transition-state theory on optB88-vdW//r2SCAN+rVV10 run on Si(100)-(2×1) with two Cl per dimer, one on each dimer atom, Si2H6 adsorbed, cell footprint 1.18 nm² (remark: not checked against measurements; a lower, reacted state exists) finished: log10 of the rate constant for non-dissociative desorption in s⁻¹ at 150 °C = 12.2, log10 of the rate constant for non-dissociative desorption in s⁻¹ at 250 °C = 12.7, log10 of the rate constant for non-dissociative desorption in s⁻¹ at 350 °C = 13.0
transition-state theory on r2SCAN+rVV10 run on methylated amorphous SiO2 as a model for SiOCH, with 2.8 Si–CH3 nm⁻² and 1.4 OH nm⁻², tricarbonyl(trimethylenemethane)ruthenium adsorbed on a full inhibitor layer of butanoic acid (bound by nPrCOOH + OH* → C4H7O2* + H2O; 0.7 per nm²), cell footprint 1.45 nm² (remark: not checked against measurements; one patch of a glass that a learned potential made; the slab may have a lower form; with estimated vibrations) finished: log10 of the rate constant for non-dissociative desorption in s⁻¹ at 150 °C = 12.1
transition-state theory on optB88-vdW//r2SCAN+rVV10 run on Cu(100), with half a layer of Cl in fourfold hollows (c(2×2)), H2 adsorbed, 1.01 nm² cell (remark: not checked against measurements) finished: log10 of the rate constant for non-dissociative desorption in s⁻¹ at 150 °C = 11.8, log10 of the rate constant for non-dissociative desorption in s⁻¹ at 250 °C = 11.8, log10 of the rate constant for non-dissociative desorption in s⁻¹ at 350 °C = 11.7, log10 of the rate constant for non-dissociative desorption in s⁻¹ at 450 °C = 11.7
transition-state theory on rev-vdW-DF2//r2SCAN+rVV10 run on bare TiN(100), tricarbonyl(trimethylenemethane)ruthenium adsorbed on a full inhibitor layer of thiophene (bound by thiophene → C4H3S* + ½ H2; 3.9 per nm²), 1.78 nm² cell (remark: not checked against measurements; with estimated vibrations) finished: log10 of the rate constant for non-dissociative desorption in s⁻¹ at 150 °C = 12.3
transition-state theory on rev-vdW-DF2//r2SCAN+rVV10 run on amorphous Ta2O5 with 4.7 OH per nm², tetrakis(dimethylamido)hafnium adsorbed on a full inhibitor layer of bis(dimethylamino)dimethylsilane (bound by SiMe2(NMe2)2 + H* → SiC4H12N* + C2H7N; 3.1 per nm²), less one molecule per cell,, 1.27 nm² cell (remark: not checked against measurements; one patch of a glass that a learned potential made; the slab has a lower form; with estimated vibrations) finished: log10 of the rate constant for non-dissociative desorption in s⁻¹ at 150 °C = 12.8
transition-state theory on r2SCAN+rVV10 run on a-TiO2 with an OH site density of 4.1 sites/nm², tetrakis(dimethylamido)hafnium adsorbed on a full inhibitor layer of (dimethylamino)trimethylsilane (bound by SiMe3(NMe2) + H* → SiC3H9* + C2H7N; 3.4 per nm²), cell footprint 1.46 nm² (remark: not checked against measurements; one patch of a glass that a learned potential made; with estimated vibrations) finished: log10 of the rate constant for non-dissociative desorption in s⁻¹ at 150 °C = 12.8
transition-state theory on ωB97M-V//r2SCAN+rVV10 run on amorphous Si3N4 with 4.3 NH2 and 4.3 NH per 100 Å² of surface, tetrakis(dimethylamido)hafnium adsorbed on a full inhibitor layer of methanesulfonic acid (bound by MeSO3H + NH2* → CH3SO3* + NH3; 3.4 per nm²), cell footprint 1.16 nm² (remark: not checked against measurements; one patch of a glass that a learned potential made; the slab has a lower form; with estimated vibrations) finished: log10 of the rate constant for non-dissociative desorption in s⁻¹ at 150 °C = 12.9
transition-state theory on r2SCAN+rVV10 run on pristine W(110), HfCl4 adsorbed on a full inhibitor layer of ethanol (bound by EtOH → C2H5O* + ½ H2; 6.7 per nm²), cell footprint 1.48 nm² (remark: not checked against measurements; with estimated vibrations) finished: log10 of the rate constant for non-dissociative desorption in s⁻¹ at 150 °C = 12.8